Calculated properties

CCSD(T)//ωB97X-D3(BJ) gives the gas-phase dissociative ionization e⁻ + CoCp(N2) → Co(N2)⁺ + Cp + 2 e⁻ (remark: not checked against measurements; a large triples correction) a thermochemical threshold energy at 0 K of 10.81 eV.

B2GP-PLYP-D3(BJ)//ωB97X-D3(BJ) gives the gas-phase dissociative electron attachment e⁻ + V(NtBu)Br3 → VBr3⁻ + NtBu (remark: not checked against measurements; the double hybrid and the other functionals disagree) a thermochemical threshold energy at 0 K of 2.33 eV.

CCSD(T)//ωB97X-D3(BJ) gives the gas-phase dissociative electron attachment e⁻ + GeCl2(NEtMe) → GeCl2⁻ + NEtMe (remark: not checked against measurements) a thermochemical threshold energy at 0 K of -0.15 eV.

ωB97M-V//ωB97X-D3(BJ) gives the gas-phase ion-pair formation e⁻ + Y(iPr)Cl₂ → YCl₂⁻ + iPr⁺ + e⁻ (remark: not checked against measurements) a thermochemical threshold energy at 0 K of 8.31 eV.

B2GP-PLYP-D3(BJ)//ωB97X-D3(BJ) gives the gas-phase DEA channel Pt(CO)₂(py) + e⁻ → Pt(CO)₂⁻ + py (py: pyridine) (remark: not checked against measurements) a thermochemical threshold energy at 0 K of -0.15 eV.

PBE0-D3(BJ)//ωB97X-D3(BJ) predicts that the O⁻/WOCl₄(py) DEA channel (gas phase, WCl₄(py) as the neutral fragment) (py: pyridine) (remark: not checked against measurements) has a thermochemical threshold energy at 0 K of 4.26 eV.

CCSD(T)//ωB97X-D3(BJ) gives the gas-phase dissociative ionization e⁻ + Si(CH2tBu)F3 → SiF3⁺ + CH2tBu + 2 e⁻ (remark: not checked against measurements) a thermochemical threshold energy at 0 K of 13.33 eV.

CCSD(T)//ωB97X-D3(BJ) predicts that the gas-phase dissociative electron attachment e⁻ + Zr(NMe2)(OH)3 → Zr(NMe2)(OH)2 + OH⁻ (remark: not checked against measurements) has a thermochemical threshold energy at 0 K of 3.58 eV.

CCSD(T)//ωB97X-D3(BJ) predicts that the gas-phase dissociative ionization e⁻ + CoCp(NH3) → CoCp⁺ + NH3 + 2 e⁻ (remark: not checked against measurements; some of this molecule's thresholds have a large triples correction) has a thermochemical threshold energy at 0 K of 8.28 eV.

CCSD(T)//ωB97X-D3(BJ) predicts that the gas-phase dissociative electron attachment e⁻ + SnMe2(iPr) → SnMe(iPr) + CH3⁻ (remark: not checked against measurements) has a thermochemical threshold energy at 0 K of 1.65 eV.

CCSD(T)//ωB97X-D3(BJ) gives the gas-phase dissociative ionization e⁻ + AlMe(dmae) → Al(dmae) + CH3⁺ + 2 e⁻ (dmae: 2-dimethylaminoethoxo) (remark: not checked against measurements) a thermochemical threshold energy at 0 K of 11.62 eV.

r2SCAN-D4//ωB97X-D3(BJ) gives the reaction Cr(CO)₄(N₂)(g) + e⁻ → Cr(CO)₄⁺(g) + N₂(g) + 2e⁻ (remark: a ground state's spin is unsure) a thermochemical threshold energy at 0 K of 8.75 eV.

CCSD(T)//ωB97X-D3(BJ) predicts that the gas-phase dissociative electron attachment e⁻ + SiH(NMe2)3 → SiH(NMe2)2 + NMe2⁻ (remark: not checked against measurements) has a thermochemical threshold energy at 0 K of 3.68 eV.

CCSD(T)//ωB97X-D3(BJ) gives the gas-phase dissociative electron attachment e⁻ + Mo(CO)3(PH3) → Mo(CO)3⁻ + PH3 (remark: not checked against measurements) a thermochemical threshold energy at 0 K of -0.08 eV.

CCSD(T)//ωB97X-D3(BJ) gives the gas-phase dissociative ionization e⁻ + Htriaz → triaz⁺ + H + 2 e⁻ (parent molecule: 1,3-diisopropyltriazene, triaz: the neutral radical of the 1,3-diisopropyltriazenido ligand) a thermochemical threshold energy at 0 K of 10.39 eV.

CCSD(T)//ωB97X-D3(BJ) gives the gas-phase dissociative electron attachment e⁻ + AlCl2(Me-amd) → AlCl2 + Me-amd⁻ (Me-amd: N,N'-dimethylacetamidinato) (remark: not checked against measurements) a thermochemical threshold energy at 0 K of 3.64 eV.